Computed values

## 2H-molybdenum ditelluride (P63/mmc), yttrium replacing molybdenum
r2SCAN+rVV10 results
distance from the Y atom to its nearest neighbour, Te (charge 0): 2.91 Å
displacement of the Y atom from the lattice site (charge 0): 0.03 Å
distance from the Y atom to its nearest neighbour, Te (charge -2): 2.91 Å
displacement of the Y atom from the lattice site (charge -2): 0.06 Å
distance from the Y atom to its nearest neighbour, Te (charge -3): 2.90 Å
displacement of the Y atom from the lattice site (charge -3): 0.01 Å